{"compound": "monoclinic Pb₅CdTe₆", "space_group": "#12", "method": "LAK", "volume [Å³/atom]": 36.3}